PET-OMat-S (machine-learned potential) run on FeCo3Pd2 (space group P3m1) finished: bulk modulus = 150 GPa
r²SCAN run on Cu3SbSe4 (space group Pmm2) finished: lattice constant a = 3.999 Å, lattice constant b = 8.109 Å, lattice constant c = 5.640 Å, density = 5.705 g/cm³, mean distance to the nearest neighbour = 2.415 Å, mean distance from Sb to its 4 nearest neighbours = 2.698 Å [observed: Cu3SbSe4 (I-42m): density 6 g/cm³ (298 K, pycnometric)]
r²SCAN+D3(BJ)+SOC run on MoRh2Al (110) (space group P4/mmm), slab thickness = 7.9 Å finished: surface energy = 3.06 J/m2
GGA-PBEsol run on Ti4Nb3Pt2 (space group P-3m1) finished: formation energy = -0.52 eV/atom